{"compound": "amorphous HfO₂/amorphous InGaZn₄O₇ heterostructure", "system": "Hf atom (bonded to 7 O at 2.00 to 2.31 Å; 2.4 Å from the defect's centre; 1.4 Å into the amorphous HfO2 from the interface) at an O vacancy with added 2 H (charge +4; 0.5 Å into the amorphous InGaZn4O7 from the interface) in a stack", "method": "PBEsol ΔSCF on HSE06 geometries", "remark": "atoms' shifts narrowly missed their lab check; one small model of the interface; includes a wider rearrangement of the stack; an unsure alignment; atoms move off their sites; the passivant doesn't stay bonded at the defect; the defect has rebonded away from its first site; the frozen core made Hf's shifts 21% too large in test molecules", "ΔBE(Hf 4f) vs. the interior mean of defect-free amorphous HfO₂ [eV]": 0.56, "initial-state contribution to the Hf 4f core-level shift relative to the mean line position inside defect-free amorphous HfO₂ [eV]": 0.61, "core-hole relaxation contribution to the Hf 4f chemical shift vs. the defect-free a-HfO₂ interior average [eV]": -0.05}
{"compound": "m-phase HfO₂(001) on an amorphous SiO₂ layer", "system": "Hf atom (bonded to 6 O at 1.93 to 2.23 Å and 1 H at 2.10 Å; bonded to the added H; 1.3 Å into the monoclinic HfO2 from the interface) at interstitial H (charge -1; 0.5 Å into the amorphous SiO2 from the interface) in a stack", "method": "PBEsol ΔSCF on HSE06 geometries", "remark": "atoms' shifts narrowly missed their lab check; one small model of the interface; the frozen core made Hf's shifts 21% too large in test molecules", "Hf 4f chemical shift relative to the same atom in the absence of the defect [eV]": -0.95, "ΔEB^initial(Hf 4f) vs. the same atom without the defect [eV]": -0.88, "ΔEB^final(Hf 4f), screening term only, vs. the same atom without the defect [eV]": -0.07}
{"compound": "monoclinic zirconium(IV) oxide", "system": "Hf–Nb defect pair (Hf_Zr–Nb_Zr), charge +1, atom: Hf with 7 O at 2.05 to 2.24 Å, part of the defect", "method": "r2SCAN ΔSCF", "remark": "such values missed their lab check, which had only other elements; the frozen core may make Hf's shifts 10 to 20% too large", "Hf 4f core-level binding energy shift relative to substitutional Hf on the Zr site in charge state 0 [eV]": 0.13, "initial-state contribution to the Hf 4f core-level shift relative to substitutional Hf on the Zr site in charge state 0 [eV]": 0.13, "final-state contribution to the Hf 4f core-level shift relative to Hf on the Zr site in charge state 0 [eV]": 0.00}
{"compound": "Hf0.5Zr0.5O2/SiO2 on Si(001)", "system": "Hf atom (bonded to 5 O at 2.00 to 2.11 Å; 2.1 Å from the defect's centre; 3.8 Å into the amorphous Hf0.5Zr0.5O2 from the SiO2/Hf0.5Zr0.5O2 interface nearest the channel's lower face) at an O vacancy (charge 0; 2.8 Å into the amorphous Hf0.5Zr0.5O2 from the SiO2/Hf0.5Zr0.5O2 interface nearest the channel's lower face) in a stack", "method": "HSE06 ΔSCF", "remark": "atoms' shifts narrowly missed their lab check; one small model of the interface; a final state kept from drawing electrons into an empty level; the frozen core made Hf's shifts 21% too large in test molecules", "ΔBE(Hf 4f) vs. the interior mean of defect-free amorphous Hf₀.₅Zr₀.₅O₂ [eV]": -0.74}
{"compound": "monoclinic HfO2", "space_group": "P21/c", "system": "Al on Hf's site next to La on Hf's site, charge -2, atom: Hf with 7 O at 2.06 to 2.30 Å, 3.3 Å from the defect", "method": "HSE06 ΔSCF on r2SCAN geometries", "remark": "such values missed their lab check, which had only other elements; the frozen core may make Hf's shifts 10 to 20% too large", "Hf 4f core-level shift relative to the perfect crystal [eV]": -0.74}
{"compound": "hexagonal La2O3", "space_group": "P-3m1", "system": "Hf on La's site next to a vacancy of La, charge 0, on the O site with 4 La at 2.37 to 2.45 Å, atom: Hf with 6 O at 2.04 to 2.23 Å, part of the defect", "method": "r2SCAN ΔSCF", "remark": "such values missed their lab check, which had only other elements; the frozen core may make Hf's shifts 10 to 20% too large", "Hf 4f core-level binding energy shift relative to substitutional Hf on the La site in charge state +1 [eV]": -0.15, "initial-state contribution to the Hf 4f core-level shift relative to substitutional Hf on the La site in charge state +1 [eV]": -0.15, "final-state contribution to the Hf 4f core-level shift relative to Hf on the La site in charge state +1 [eV]": 0.00}
{"compound": "HfSiO₄-on-silicon system with (001) substrate orientation", "system": "Hf atom (bonded to 5 O at 1.93 to 2.77 Å and 1 Si at 2.79 Å; 1.6 Å from the defect's centre; 1.7 Å into the amorphous HfSiO4 from the interface) at an O vacancy (charge 0; 0.4 Å into the amorphous HfSiO4 from the interface) in a stack", "method": "HSE06 ΔSCF", "remark": "atoms' shifts narrowly missed their lab check; one small model of the interface; the frozen core made Hf's shifts 21% too large in test molecules", "ΔBE(Hf 4f) vs. the interior mean of defect-free amorphous HfSiO₄ [eV]": -0.81}
{"compound": "aluminium nitride", "system": "Ge–Hf defect pair (Ge_Al–Hf_Al), charge 0, atom: Hf with 4 N at 2.00 to 2.11 Å, part of the defect", "method": "r2SCAN ΔSCF", "remark": "such values missed their lab check, which had only other elements; the frozen core may make Hf's shifts 10 to 20% too large", "Hf 4f core-level binding energy shift relative to substitutional Hf on the Al site in charge state +1 [eV]": -0.98, "initial-state contribution to the Hf 4f core-level shift relative to substitutional Hf on the Al site in charge state +1 [eV]": -0.83, "final-state contribution to the Hf 4f core-level shift relative to Hf on the Al site in charge state +1 [eV]": -0.15}